Computed values

formula	symmetry	case	method	remark	result
Sb4Se3Te3	-	two-dimensional structure	r²SCAN	doubtful	electron affinity (EA) 4.22 eV
W3K2O9	No. 164	uniaxially strained by -1.5% along [11-20]	MACE-MPA-0 (machine-learned potential)	-	volume per atom 13.4 A^3/atom
AlSc5N6	No. 157	using the Ga5AlN6 cell parameters	vdW-DF-cx	-	computed energy gap 2.84 eV
InNbScC	No. 187	-	PET-OMat-S (machine-learned potential)	-	minimum optical phonon frequency ω_min at the Γ point (imaginary modes negative) 56.31 1/cm